{"formula": "BCl3 adsorbed on bare Si(100), with buckled dimers (p(2×2))", "case": "coverage 0.85 per nm², intact", "xc": "RPA@PBEsol//r2SCAN+rVV10", "remark": "not checked against measurements; at best metastable, as a reacted form is lower in r2SCAN+rVV10", "energy of adsorption, negative when adsorption is favorable [eV]": -0.89}
{"formula": "ClF3 bound to hydroxylated α-Al2O3(0001), areal density of bridging OH 15.3/nm²", "case": "undissociated, 0.73 molecules/nm²", "xc": "RPBE-D3//r2SCAN+rVV10", "remark": "not checked against measurements", "energy of adsorption, negative when adsorption is favorable [eV]": -1.11}
{"formula": "(2,4-dimethylpentadienyl)(ethylcyclopentadienyl)ruthenium adsorbed on α-cristobalite SiO2(101) with 4.9 single silanols per nm²", "case": "undissociated, 0.61 molecules/nm²", "xc": "ωB97M-V//r2SCAN+rVV10", "remark": "the same calculation in r2SCAN+rVV10 missed its lab check", "energy of adsorption, negative when adsorption is favorable [eV]": -1.10}
{"formula": "O2 adsorbed on O-precovered Ru(0001) with 9.8 O atoms per nm²", "case": "lateral cell area: 1.02 nm²", "xc": "RPBE//rev-vdW-DF2", "remark": "the same calculation in rev-vdW-DF2 missed its lab check on clean surfaces", "Ead (negative = bound) [eV]": -0.43}
{"formula": "SF4 adsorbed at the fluorinated (-111) face of monoclinic HfO2, 18.3 F per square nanometre", "case": "undissociated, 0.76 molecules/nm²", "xc": "r2SCAN+rVV10", "remark": "not checked against measurements; partly dissociated, with a bond stretched by over 18%; the surface is metastable, as it has a lower form; at best metastable, as a reacted form is lower in r2SCAN+rVV10; a bond of the surface opens", "energy of adsorption, negative when adsorption is favorable [eV]": -1.01}